Calculated properties

CrVN₂ (space group No. 187); r2SCAN; net magnetic moment μ: 0.00 μB/atom